First-principles data

- Al3BC3 in P63/mmc: diffusion Monte Carlo on cohesion (with LDA's fixed nodes) DMC cohesive energy 5.86 eV atom⁻¹
- AlBO3 in P21/c: diffusion Monte Carlo on cohesion (with LDA's fixed nodes) DMC cohesive energy 6.57 eV atom⁻¹
- B6As in Pmna: diffusion Monte Carlo on cohesion (with LDA's fixed nodes) DMC cohesive energy 5.62 eV atom⁻¹
- KScTe2 in R-3m: diffusion Monte Carlo on cohesion (with LDA's fixed nodes) DMC cohesive energy 4.01 eV atom⁻¹
- C9S in C2/m: diffusion Monte Carlo on cohesion (with LDA's fixed nodes) DMC cohesive energy 7.02 eV atom⁻¹
- Be4P2S in I-4m2: diffusion Monte Carlo on cohesion (with LDA's fixed nodes) DMC cohesive energy 3.86 eV atom⁻¹
- (NH4)2KSiF7 in P212121: diffusion Monte Carlo on cohesion (with LDA's fixed nodes) DMC cohesive energy 4.00 eV atom⁻¹
- CaSi2B2O8 in P-1: diffusion Monte Carlo on cohesion (with LDA's fixed nodes) DMC cohesive energy 6.40 eV atom⁻¹